Calculated properties

SrInF5 (C2/c); r2SCAN meta-GGA; elastic constant C46 10.5 GPa
ordered SrAg2Sb1.5As0.5 (P-4m2); r2SCAN+rVV10; average interband contribution to Im(ε) in the 800–2500 nm range 16
Pu2TlF8 (C2/m); r2SCAN meta-GGA; net spin moment 0.82 μ_B/atom
Tl2OsBr2Cl4 (C2/m); r2SCAN+rVV10; avg. Bader vol. (Tl) 29.4 Å3; avg. Bader vol. (Os) 14.1 Å3; avg. Bader vol. (Br) 30.4 Å3; avg. Bader vol. (Cl) 26.7 Å3
MnCrB (Fddd); r2SCAN meta-GGA; elastic constant C44 188 GPa; elastic constant C55 181 GPa; elastic constant C66 180 GPa
CaSn2Te3 (Immm); r2SCAN meta-GGA; r²SCAN energy gap without spin-orbit interaction 0.73 eV
Ta2MnS6 (P-1); r2SCAN+rVV10; avg. Bader vol. (Mn) 10.7 Å3; avg. Bader vol. (Ta) 11.9 Å3; avg. Bader vol. (S) 26.0 Å3
Al5Rh4V (P4/mmm); r2SCAN meta-GGA; ρλ product along the least favorable axis 64.2 ×10⁻¹⁶ Ω m²